DFT results

Calculations on Ti (0001) on top of In₂O₃ (01−12) (corundum type) with r²SCAN+rVV10 with HSE06 band edges (remark: the interface didn't stay intact) yield an Ec − EF at the interface of -1.12 eV. With r²SCAN+rVV10 with HSE06 band edges, we obtain for monoclinic CuAl (11-2) on a tetragonal CdSnAs₂ (110) substrate (remark: this method failed a lab check: a barrier's change between two metals on one substrate) an Ec − EF at the interface of -0.27 eV and an EF − Ev at the interface of 0.46 eV.